Q: What does PBEsol+D3 give for a neutral V_As center (site 2 of 5) in Ga6Al2P3As5 in Pm (periodic cell with 32 atoms) (remark: doubtful)?
A: The net magnetic moment of the simulation cell (spin only) is 0.478 μ_B and the maximum site-projected spin moment is 0.143 μ_B.

Task: estimate the r²SCAN+D3(BJ) result for the (010) surface of Mg2CdZnSe4 in Cm (8.3 Å film).
Answer: calculated Eg^dir 2.736 eV

Q: What does LDA give for the PdNi2(100) surface in Immm (6.5 Å thin film)?
A: The E_vac − EF is 4.95 eV.

Q: What does PET-OMat-S (machine-learned potential) give for Ta2W in Cmcm?
A: The cell volume per atom is 17.5 A^3/atom.

Task: estimate the PBEsol+SOC result for PuRu in Pm-3m (remark: doubtful).
Answer: total magnetic moment per atom 1.91 Bohr magnetons per atom

Q: What does r²SCAN0 give for a neutral V_Cd center (site 3 of 4) in MgCd4S3Se2 in P1 (periodic cell with 30 atoms) (remark: doubtful: the run may have ended in a false, metastable or unconverged electronic or spin state)?
A: The calculated max. energy gap near EF is 1.559 eV, the calculated HOMO-LUMO gap is 0.000 eV and the maximum site-projected spin moment is 0.471 μ_B.

Q: What does PBEsol give for Fe substituting for Sn in Ti5Sn3 in P63/mcm (1 in 12)?
A: The near-Fermi-level density of states (DOS, window half-width ≈ 0.4 eV) is 0.930 states/eV per atom.

Q: What does OFR2 give for Sb substituting for Bi in Au7Bi in Fm-3m (1 in 4)?
A: The near-Fermi-level density of states (DOS, window half-width ≈ 0.4 eV) is 0.330 states/eV per atom.

Task: estimate the BEEF-vdW result for a Ta_W center in WMn2Si in Fm-3m (substitution level 1/8) (remark: doubtful: it includes the strain energy of another functional's geometry).
Answer: substitution energy E_sub -0.52 eV

Q: What does HSE06 give for YAgS2 in P-421m?
A: The calculated band-gap energy is 2.23 eV.

Q: What does PET-MAD-S 1.6 (machine-learned potential) give for LaOs2Cu2C in P4/mmm?
A: The cell volume per atom is 15.5 A^3/atom.

Q: What does r²SCAN+D3(BJ) give for the Cu2P(111) surface in Fm-3m (9.4 Å thin film)?
A: The E_vac − EF is 4.59 eV.